First-principles data

hybrid DFT (HSE06) gives ordered Cs0.25Rb0.25K0.5SrBi [I4mm, no. 107] a ρ_calc of 4.274 g cm⁻³, an average nearest-neighbor distance ⟨d_NN⟩ of 3.480 Å, a unit cell dimension a of 8.119 Å, a c-axis length of 17.48 Å, a mean nearest-neighbour (NN) separation for rubidium of 3.695 Å and a mean nearest-neighbour (NN) separation for cesium of 3.752 Å. DFT (r2SCAN) predicts that Mg3Y2Au2 [Cmmm, no. 65] has a ρ_calc of 6.352 g cm⁻³, an average nearest-neighbor distance ⟨d_NN⟩ of 2.887 Å, a unit cell dimension a of 4.592 Å, a unit cell dimension b of 20.71 Å, a c-axis length of 3.545 Å and an average distance from Au to its 9 nearest neighbors of 2.963 Å. DFT (r2SCAN) gives Hf3TaSb4 [R3, no. 146] a ρ_calc of 11.65 g cm⁻³, an average nearest-neighbor distance ⟨d_NN⟩ of 2.877 Å, a unit cell dimension a of 7.896 Å, a c-axis length of 9.533 Å, an average distance from Hf to its 13 nearest neighbors of 3.182 Å and an average distance from Ta to its 13 nearest neighbors of 3.174 Å. hybrid DFT (HSE06) predicts that ordered CsLiSe0.25S0.75 [Cm, no. 8] has a ρ_calc of 2.792 g cm⁻³, an average nearest-neighbor distance ⟨d_NN⟩ of 2.644 Å, a unit cell dimension a of 10.55 Å, a unit cell dimension b of 10.59 Å, a c-axis length of 8.256 Å and an interaxial angle β in the conventional cell of 108.6 deg. DFT (r2SCAN) predicts that ordered Sc2Al0.75In0.25Se [R-3m, no. 166] has a ρ_calc of 4.206 g cm⁻³, an average nearest-neighbor distance ⟨d_NN⟩ of 2.753 Å, a unit cell dimension a of 7.307 Å, a c-axis length of 22.32 Å, an average distance from In to its 6 nearest neighbors of 2.943 Å and an average distance from Al to its 6 nearest neighbors of 2.910 Å. hybrid DFT (HSE06) gives ordered Zn0.125Cd0.875S0.25Se0.5Te0.25 [Imm2, no. 44] a ρ_calc of 5.357 g cm⁻³, an average nearest-neighbor distance ⟨d_NN⟩ of 2.599 Å, a unit cell dimension a of 8.650 Å, a unit cell dimension b of 8.694 Å, a c-axis length of 12.26 Å and an average distance from Cd to its 4 nearest neighbors of 2.680 Å. DFT-PBEsol gives CdLaPd [P-62m] a ρ_calc of 8.599 g cm⁻³, an average nearest-neighbor distance ⟨d_NN⟩ of 2.920 Å, a unit cell dimension a of 7.645 Å, a c-axis length of 4.094 Å and an average distance from Cd to its 6 nearest neighbors of 2.997 Å. DFT (r2SCAN) predicts that In4AgAu7Bi2Sb2 [Cm, no. 8] has a ρ_calc of 12.02 g cm⁻³, an average nearest-neighbor distance ⟨d_NN⟩ of 2.846 Å, a unit cell dimension a of 10.84 Å, a unit cell dimension b of 4.002 Å, a c-axis length of 16.61 Å and an interaxial angle β in the conventional cell of 90.12 deg. DFT-PBEsol predicts that IrRhCo10Ni2 [Pm, no. 6] has a ρ_calc of 10.72 g cm⁻³, an average nearest-neighbor distance ⟨d_NN⟩ of 2.442 Å, a unit cell dimension a of 4.364 Å, a unit cell dimension b of 2.522 Å, a c-axis length of 14.18 Å and an interaxial angle β in the conventional cell of 95.98 deg. DFT (r2SCAN) gives Sc4AsTeSe3 [Cm, no. 8] a ρ_calc of 4.852 g cm⁻³, an average nearest-neighbor distance ⟨d_NN⟩ of 2.666 Å, a unit cell dimension a of 12.23 Å, a unit cell dimension b of 5.615 Å, a c-axis length of 8.620 Å and an interaxial angle β in the conventional cell of 134.3 deg. rVV10 predicts that ordered GeTe0.75Se0.25 [R-3m, no. 166] has a ρ_calc of 5.388 g cm⁻³, an average nearest-neighbor distance ⟨d_NN⟩ of 2.713 Å, a unit cell dimension a of 8.117 Å, a c-axis length of 24.38 Å, an average distance from Te to its 3 nearest neighbors of 2.804 Å and an average distance from Se to its 3 nearest neighbors of 2.635 Å. DFT (r2SCAN) predicts that Ru2Ni3AlSi4 [Cmmm, no. 65] has a ρ_calc of 7.364 g cm⁻³, an average nearest-neighbor distance ⟨d_NN⟩ of 2.417 Å, a unit cell dimension a of 4.025 Å, a unit cell dimension b of 20.06 Å, a c-axis length of 2.890 Å and an average distance from Al to its 14 nearest neighbors of 2.628 Å.